First-principles data

[hybrid DFT (HSE06)] Mn2FeCoC4 (space group I-4), -3.6% uniaxial strain along [001], other dimensions held: density of states within about 0.2 eV of the Fermi level = 0.256 states/eV per atom, spin polarisation near the Fermi level = 12.68 %, largest spin moment on one atom = 2.659 μB